First-principles data

cubic Pd3CdO4 (Pm-3n) was studied in r2SCAN, where its density equals 8.62 g/cm³, its energy above competing phases equals -1 meV/atom, its cohesive energy equals 3.85 eV/atom and its states at Fermi level equals 0.14 per eV per atom.
cubic Os2WLu (Pm-3m) was studied in r2SCAN, where its bulk modulus equals 225 GPa.
Within HSE06, changed by as much as spin-orbit coupling changes PBE's, orthorhombic LuLaS3 (Cmcm) (gap: HSE06, wavelength: 589, thickness: 500) is found to have a calculated band gap with spin-orbit coupling of 1.53 eV.
rhombohedral InNaTe2 (R-3m) was studied in HSE06, where its calculated band gap equals 0.53 eV.
AgNiF4 (P21/c) was studied in HSE06, where its band gap by HSE06 equals 0.18 eV.
Within HSE06, cubic TiCaCs2F6 (Fm-3m) is found to have a calculated least direct gap of 2.95 eV.
Within r2SCAN, monoclinic Rb2GeS3 (C2/m) is found to have an electronic permittivity by r2SCAN of 3.47.
Within r2SCAN+rVV10, orthorhombic CsC6N3 (Cmcm) is found to have a volume of 14.3 Å³ per atom.